Computed values

lead cadmium telluride PbCdTe2 in No. 166 by GGA-PBEsol => bulk modulus 50 GPa
Ni6GeSi5 in Pm by SevenNet-0 (machine-learned potential) => bulk modulus 170 GPa